Calculated properties

crystal & space group & case & theory & remark & result \\
\hline
bare non-crystalline InGaZnO4 & - & surface Ga atom (bonded to 4 O, and to O of the adsorbate; 1.6 Å below the adsorbate-free surface's top heavy atom) beside reacted H2O (split into OH (on Ga and In) and H (on O)), adsorbate coverage of 0.86 per nm² & r²SCAN+rVV10 & one small patch, and a learned potential made the glass; other products may be lower & minimum Ga–O bond length 1.85 Å; longest Ga–O bond 2.26 Å; surface–adsorbate Ga–O bond length 1.92 Å \\
diamond-structure Ge (Fd-3m) in which Ga replaces 0.463% of the atoms (N_Ga = 2.0×10²⁰ cm⁻³) & - & neutral dopants in a periodic supercell, undoped r2SCAN lattice parameters, without SOC, CBM taken at L & TASK on r²SCAN geometries & the same calculation in HSE06 missed its lab check & optical band gap widening 0.317 eV; hole optical mass 0.239 mₑ; plasma energy Ep without background dielectric screening 1.08 eV \\
orthorhombic antipolar polymorph of HfO2 with Pbca symmetry & - & lattice-matched to the polar phase's (001) plane under -1% biaxial strain, in its own preferred orientation by energy & r²SCAN+rVV10 & not checked against measurements & ΔE vs. polar Pca21 film -25.7 meV per formula unit \\
formation of [WOF6]²⁻ from [WOF5(OH)]²⁻ and HF in aqueous solution with release of H2O & - & - & r²SCAN-D4/SMD//B3LYP-D4 with no outer waters & not checked against measurements, and ωB97M-V/SMD's mean absolute error on binding constants is 8.1 log units & log10(Keq) at T = 25 °C 7.8 \\
Ag-doped Σ3 (112)[1-10] symmetric tilt grain boundary of fcc Cu & - & areal solute density 1.6 atoms/nm² & PBEsol & the same calculation in r2SCAN missed its lab check & impurity segregation energy at its preferred segregation site, relative to its preferred site in bulk copper (negative if bound) -0.24 eV \\
gas-phase dissociative electron attachment e⁻ + PMe2(NHtBu) → PMe(NHtBu) + CH3⁻ & - & - & PBE0-D3(BJ)//ωB97X-D3(BJ) & not checked against measurements & Eth (thermochemical, 0 K) 2.92 eV \\
clean TiN (100) facet & - & reaction [C6H5N]H* + Ru(EtCp)(dmpd) → [C6H5N]Ru(EtCp)* + Hdmpd (Ru(EtCp)(dmpd) = (2,4-dimethylpentadienyl)(ethylcyclopentadienyl)ruthenium) at a full inhibitor layer of aniline (bound by aniline → C6H6N* + ½ H2; 4.5 per nm²), surface cell area 1.78 nm² & rev-vdW-DF2//r²SCAN+rVV10 & not checked against measurements; from a constrained structure, not a true saddle & transition-state energy relative to the separated reactants 6.86 eV \\
Ru(0001) with a terrace F density of 4.0 per nm² & - & etch step *RuO + *F → RuOF(g) (the Ru is an adatom, and takes F from the terrace), 1.01 nm² supercell & rev-vdW-DF2//r²SCAN+rVV10 & not checked against measurements; its electronic state is in doubt; the open-shell product is less sure & reaction energy to the separated products 4.53 eV \\
reaction Ru(Me-amd)2(CO)2(g) + 6 Al(CH3)3(g) → RuAl6(s) + 2 CH3CHNCH3(g) + CH2NH(g) + HCN(g) + 2 CO(g) + 18 CH3(g) & - & Me-amd: N,N'-dimethylacetamidinate & rev-vdW-DF2 & this method missed its lab check, putting depositions too far uphill & electronic reaction energy ΔEr 34.89 eV; ΔG at 200 °C with each gas at 1 bar 21.93 eV; ΔG at 300 °C with each gas at 1 bar 19.62 eV; ΔG at 400 °C with each gas at 1 bar 17.35 eV \\
polar dissociation of an isolated LuI2 molecule to LuI⁺ and I⁻ by electron impact & - & - & ωB97M-V//ωB97X-D3(BJ) & not checked against measurements & Eth (thermochemical, 0 K) 7.10 eV \\
wurtzite GaN & P63mc & Mn on Ga's site, charge 0, spin 2, about C3v symmetry & HSE06 & - & total spin-up minus spin-down population of the Ga atoms 0.10 electrons; total spin-up minus spin-down population of the Mn atoms 3.81 electrons; total spin-up minus spin-down population of the N atoms 0.09 electrons \\
CCHCCHO/Mo(321) adsorption system & - & - & RPBE//rev-vdW-DF2 & the same calculation in rev-vdW-DF2 missed its lab check & energy of formation from CH4(g), H2O(g) and H2(g) 4.29 eV \\
a-In–Ga–Zn–O with cation ratio In:Ga:Zn = 1:1:4 & - & O atom (bonded to 2 Ga and 2 Zn; 2.94 Å from the defect) at an O vacancy (charge +2; the missing O was bonded to 1 Ga and 3 Zn; nearest metals Zn at 2.2 Å, Zn at 2.4 Å, Ga at 2.4 Å, Zn at 2.6 Å and Ga at 3.1 Å) & HSE06 on r²SCAN geometries & such values missed their lab check; a learned potential made the glass & nuclear quadrupole coupling constant C_Q of ¹⁷O 3.49 MHz \\
electron-attachment-induced fragmentation of vapor-phase IrF2 into IrF⁻ and neutral F & - & - & B2GP-PLYP-D3(BJ)//ωB97X-D3(BJ) & not checked against measurements & Eth (thermochemical, 0 K) 3.07 eV \\
Li + Te system (two neutral atoms in free space) & - & lowest-lying state found, classical elastic scattering, repulsive part of the interaction, Li initially at rest, vs. Te lab kinetic energy & scalar-relativistic r²SCAN & not checked against measurements & stopping cross section due to elastic nuclear collisions at 1939 eV 430 eV Å²; stopping cross section due to elastic nuclear collisions at 5816 eV 685 eV Å²; stopping cross section due to elastic nuclear collisions at 19386 eV 951 eV Å²; stopping cross section due to elastic nuclear collisions at 58159 eV 1140 eV Å² \\
tungsten semicarbide & P-31m, trigonal & V_W–H complex & r²SCAN+rVV10 on rescaled r²SCAN geometries & not checked against measurements & log₁₀ cv for 50% H trapping at 100 °C (cv in vacancies per host atom) -8.9; log₁₀ cv for 50% H trapping at 400 °C (cv in vacancies per host atom) -4.9; log₁₀ cv for 50% H trapping at 800 °C (cv in vacancies per host atom) -2.9 \\